Computed values

ClCsF6 (11-20) in R-3m (14.3 Å thin film) was studied in HSE06 hybrid DFT, where its electron affinity equals 4.45 eV. Within GGA-PBEsol, a neutral Va_Ga center (site 1 of 6) in As2Ga6InP5 in R3m (42-atom host supercell) (remark: doubtful) is found to have a net spin moment of the cell of 0.250 μB and a largest spin moment on one atom of 0.047 μB. A 2D sheet of Ga2In2S3Te3 was studied in r²SCAN+SOC (remark: doubtful), where its electron affinity equals 4.73 eV. Within GGA-PBEsol, AuCaSr2 in Pnma is found to have a density of states within about 0.4 eV of the Fermi level of 0.930 states/eV per atom, a shear modulus (Hill average) of 10.26 GPa, a Young's modulus (Hill average) of 26.78 GPa, a Poisson's ratio (Hill average) of 0.305, a longitudinal speed of sound in a polycrystal of 2.790 km/s and a transverse speed of sound in a polycrystal of 1.478 km/s.